DFT results

When one N2 molecule in BPSG (Si28B6P4O75 model, Si:B:P = 14:3:2) (energetically preferred site in one glass model, centered 2.82 Å from the nearest atom of the unperturbed network, closest approach N–O at 2.91 Å, guest at rest) is calculated with r2SCAN+rVV10 (remark: the glass is a bond-switching model), the harmonic wavenumber of the guest with the glass held still (highest mode) is 2500 cm-1, the harmonic wavenumber of the guest with the glass held still (2nd highest mode) is 150 cm-1, the harmonic wavenumber of the guest with the glass held still (3rd highest mode) is 110 cm-1, the harmonic wavenumber of the guest with the glass held still (4th highest mode) is 100 cm-1, the harmonic wavenumber of the guest with the glass held still (5th highest mode) is 70 cm-1 and the harmonic wavenumber of the guest with the glass held still (6th highest mode) is 60 cm-1.
We ran r2SCAN+rVV10 on one NH3 molecule in amorphous hydrogenated silicon carbonitride (a-SiCN:H) containing 39 at.% hydrogen (Si36N22C28H54 model) (transition state at the bottleneck of one cell, ring of 13 Si, 10 C and 3 N atoms, centered 1.84 Å from the nearest atom of the unperturbed glass, shortest contact H–H 2.01 Å) (remark: the glass is a bond-switching model) and found that its harmonic wavenumber of the guest with the glass held still (highest mode) is 3580 cm-1, its harmonic wavenumber of the guest with the glass held still (2nd highest mode) is 3550 cm-1, its harmonic wavenumber of the guest with the glass held still (3rd highest mode) is 3440 cm-1, its harmonic wavenumber of the guest with the glass held still (4th highest mode) is 1650 cm-1, its harmonic wavenumber of the guest with the glass held still (5th highest mode) is 1640 cm-1 and its harmonic wavenumber of the guest with the glass held still (6th highest mode) is 1120 cm-1.